DFT results

C2H5F6N2As in P21/c was studied in MVS, where its theoretical minimum direct energy gap equals 7.044 eV.